First-principles data

single adatom of Mo on the Cu(100) substrate capped with one pseudomorphic Co layer by transition-state theory on r2SCAN+rVV10 with PBEsol's prefactor (remark: not checked against measurements; the adatom is metastable, as it's lower once it enters or rearranges the surface; the added element's arrangement is assumed) → single-path hopping rate in the most favourable direction at 25 °C 1500 s⁻¹, single-path hopping rate in the most favourable direction at 100 °C 100000 s⁻¹, single-path hopping rate in the most favourable direction at 250 °C 1.2e+07 s⁻¹, single-path hopping rate in the most favourable direction at 400 °C 1.8e+08 s⁻¹